Simulation summary

Task: estimate the r²SCAN result for the (B$_{Si}$ + Sc$_{Si}$) complex in 4H-SiC (4H phase, q = 0, Si lattice site with 4 Si–C distances of 1.88–1.89 Å) (remark: such values missed their lab check).
Answer: initial-state C 1s binding-energy shift from the perfect crystal (one atom 1.4 Å from the defect's centre) 1.75 eV, initial-state C 1s binding-energy shift from the perfect crystal (one atom 2.2 Å from the defect's centre) 0.09 eV, initial-state C 1s binding-energy shift from the perfect crystal (one atom 2.3 Å from the defect's centre) -0.01 eV, initial-state C 1s binding-energy shift from the perfect crystal (mean over 2 atoms 2.6 Å from the defect's centre) -0.82 eV, initial-state Si 2p binding-energy shift from the perfect crystal (one atom 2.6 Å from the defect's centre) -0.20 eV and initial-state Si 2p binding-energy shift from the perfect crystal (one atom 2.7 Å from the defect's centre, the lower in value of 2 sorts there) -0.23 eV

Q: What does r²SCAN give for the (Be$_{C}$ + O$_{C}$) complex in cubic C (space group Fd$\bar{3}$m) (charge state 0) (remark: such values missed their lab check; one k-point can split like atoms by about 0.3 eV)?
A: The initial-state C 1s binding-energy shift from the perfect crystal (mean over 2 atoms 2.0 Å from the defect's centre, the lower in value of 2 sorts there) is -2.69 eV, the initial-state C 1s binding-energy shift from the perfect crystal (mean over 3 atoms 2.0 Å from the defect's centre, the higher in value of 2 sorts there) is 2.32 eV, the initial-state C 1s binding-energy shift from the perfect crystal (one atom 2.1 Å from the defect's centre) is -2.67 eV, the initial-state C 1s binding-energy shift from the perfect crystal (mean over 2 atoms 2.6 Å from the defect's centre) is 0.40 eV, the initial-state C 1s binding-energy shift from the perfect crystal (mean over 3 atoms 3.2 Å from the defect's centre, the lower in value of 2 sorts there) is -0.57 eV and the initial-state C 1s binding-energy shift from the perfect crystal (mean over 3 atoms 3.2 Å from the defect's centre, the higher in value of 2 sorts there) is 0.59 eV.